DFT results

Calculations on ordered Cs0.2Rb0.8I0.4Cl0.6 (Immm) with r²SCAN+D3(BJ)-ATM yield a ΔE_mix vs. Immm CsRb4I5 and Immm CsRb4Cl5 of 30.57 meV per atom.